Simulation summary

## GaHKSb (Pmn21), temperature: 300, bands: hse06, carriers: electrons, doping: 19
AMSET (r2SCAN's bands fitted to HSE06's, with spin-orbit coupling) results
electron mobility at 300 K (AMSET): 145 cm² V⁻¹ s⁻¹
AMSET-calculated n-type mobility at 300 K along the axis with the second-highest mobility: 38 cm² V⁻¹ s⁻¹
polar optical phonon (POP) fraction of intrinsic electron scattering at 300 K: 87 %
intrinsic electron–polar-phonon scattering rate at 300 K: 39.8 per ps
AMSET-calculated mobility at 300 K for an electron concentration of 10¹⁹ cm⁻³: 135 cm² V⁻¹ s⁻¹
AMSET n-type conductivity at 300 K for n = 10¹⁹ cm⁻³: 216 S/cm